Task: estimate the DFT-PBEsol result for CsRb2TcO4 (I-4) (remark: doubtful: two programs disagree under PBEsol).
Answer: formation enthalpy -1.6 eV/atom

Q: What does DFT (LDA) give for CdLiKS2 (P3m1, no. 156) (remark: doubtful: it includes the strain energy of another functional's geometry)?
A: The formation enthalpy is -1.1 eV/atom.

Task: estimate the DFT-PBEsol result for ZnCa2SrBa (P4/mmm, no. 123).
Answer: formation enthalpy 0.0 eV/atom

Q: What does DFT-HSE06 give for In2Au3Zr2 (R-3m, no. 166)?
A: The formation enthalpy is -0.4 eV/atom.

Q: What does r2SCAN-L give for ordered La3SbSe1.5S0.5 (C2, no. 5) (remark: doubtful: it includes the strain energy of another functional's geometry)?
A: The formation enthalpy is -2.0 eV/atom.

Task: estimate the PET-MAD-S 1.6 (machine-learned potential) result for ordered CdS0.6Se0.2Te0.2 (Imm2, no. 44).
Answer: formation enthalpy -0.7 eV/atom

Task: estimate the DFT-PBEsol result for SnAgSb (F-43m, no. 216).
Answer: formation enthalpy 0.0 eV/atom

Q: What does DFT-PBEsol give for Mo2ZnCaO8 (I-4, no. 82)?
A: The formation enthalpy is -2.1 eV/atom.

Task: estimate the rVV10 result for Ge2SSe3 (Cm).
Answer: formation enthalpy -0.2 eV/atom

Q: What does PET-MAD-S 1.6+D3(BJ) (machine-learned potential) give for ordered BaSe0.75Te0.25 (I4/mmm, no. 139)?
A: The formation enthalpy is -2.4 eV/atom.

Task: estimate the TM result for Pd2W (I4/mmm, no. 139).
Answer: formation enthalpy 0.1 eV/atom

Q: What does PET-OMAD-S (machine-learned potential) give for Bi2Al2Sr (P63/mmc, no. 194)?
A: The formation enthalpy is -0.3 eV/atom.

Q: What does DFT-HSE06 give for CoAl3Ca4O10 (C2, no. 5) (remark: doubtful: it includes the strain energy of another functional's geometry)?
A: The formation enthalpy is -2.9 eV/atom.

Q: What does DFT-PBEsol give for Ir2YB2 (Fddd, no. 70)?
A: The formation enthalpy is -0.7 eV/atom.

Q: What does rMS-RPBEl give for InAl2NAs2 (P3m1)?
A: The formation enthalpy is -0.3 eV/atom.

Q: What does DFT-r2SCAN give for LaKSe2 (P-3m1, no. 164)?
A: The formation enthalpy is -2.1 eV/atom.